Computed values

Hf2ReOs [Fm-3m] by DFT-PBEsol → magnetic moment 0.00 μB per atom
perovskite CdTiO$_{3}$ [Pnma] by DFT-r2SCAN → magnetic moment 0.00 μB per atom
Al$_{3}$AsSe$_{3}$ [Cm] by r2SCAN+rVV10 → magnetic moment 0.00 μB per atom
La2Ir3Al9 [Cmcm] by DFT-r2SCAN → magnetic moment 0.00 μB per atom
RaPbO$_{3}$ [Pm$\bar{3}$m] by DFT-r2SCAN → magnetic moment 0.00 μB per atom
ordered Mg$_{0.5}$Cd$_{0.5}$S [P$\bar{4}$m2] by HSE06+D3 → magnetic moment 0.00 μB per atom
SnCl2·H2O [Pnma] by DFT-r2SCAN → magnetic moment 0.00 μB per atom
La2BN4 [C2/m] by DFT-r2SCAN → magnetic moment 0.00 μB per atom
Y$_{3}$InSb$_{4}$O$_{16}$ [P2] by DFT-r2SCAN → magnetic moment 0.00 μB per atom
CuSeCl$_{7}$ [P1] by DFT-r2SCAN → magnetic moment 0.00 μB per atom
KOH [Cmc2$_{1}$] by r2SCAN+rVV10 → magnetic moment 0.00 μB per atom
Hg3SO4 [P21/m] by r2SCAN+rVV10 → magnetic moment 0.00 μB per atom
CsPO3 [Pnma] by r2SCAN+rVV10 → magnetic moment 0.00 μB per atom
CaGaN [P4/nmm] by optB86b-vdW → magnetic moment 0.00 μB per atom
Cs$_{4}$CuAgP$_{2}$ [C2/m] by DFT-r2SCAN → magnetic moment 0.00 μB per atom
AgI3 [Cm] by r2SCAN+rVV10 → magnetic moment 0.00 μB per atom